Q: What does WC give for the (010) surface of Ca2ZrO4 (Pbam) (19.6 Å film)?
A: The valence band maximum below the vacuum level is 4.57 eV.